Simulation summary

ScAlN2 (P3m1), at 20 GPa by r2SCAN → calculated E$_{gap}$ 2.10 eV
Pt5S7Se3 (P3m1), P3m1 order with 10% unlike pairs by LDA (remark: doubtful: it includes the strain energy of another functional's geometry) → formation energy from the elements -0.48 eV per atom
tetragonal ordered In$_{0.5}$Al$_{0.5}$Sb (P$\bar{4}$m2), biaxial ε$_{∥}$ = -1%, (110) plane by revTPSS → calculated E$_{gap}$ 0.74 eV
trigonal Ag$_{2}$CuSn (P3m1) by r²SCAN+rVV10 → average electron speed at the Fermi level 9.721 10⁵ m/s
rhombohedral CoPdSi$_{4}$ (R$\bar{3}$m), -3% uniaxial deformation along [0001] by r2SCAN → atomic volume 14.0 Å³/atom
tetragonal barium metatitanate (P4mm), biaxial ε$_{∥}$ = +1.6%, (110) plane by r2SCAN → cell length a 3.999 angstrom, ρ$_{calc}$ 5.841 g/cm³, mean nearest-neighbour distance 2.093 angstrom, strain perpendicular to the (110) plane -0.757 % [measured: unstrained BaTiO3 (P4mm): density 5.9 g/cm³ (single crystal, given as specific gravity); unstrained BaTiO3 (tetragonal perovskite, P4mm): a = 3.99, c = 4.03 Å (298 K, diffraction)]
monoclinic Ti$_{3}$AlN$_{4}$ (C2/m) by PBEsol → calculated E$_{gap}$ 0.00 eV
tetragonal VMnZn$_{6}$ (P4/mmm), biaxial ε$_{∥}$ = -0.8%, (001) plane by LDA → calculated E$_{gap}$ 0.00 eV
trigonal ordered Mg$_{0.5}$Zn$_{0.5}$O (P3m1) by revPBE → atomic volume 12.7 Å³/atom
tetragonal Y$_{2}$Cr$_{5}$Ga$_{9}$ (I4/mmm) by PBE → formation energy from the elements -0.17 eV per atom
Sn2ZrTiO6 (I4mm) by PBEsol → direction-averaged hole mass m$_{h}$ (harmonic mean) 0.468 m_e
CdCoF4 (Cmmm), spins alternating (001) planes by HSE03 → total magnetic moment per atom 0.00 μB per atom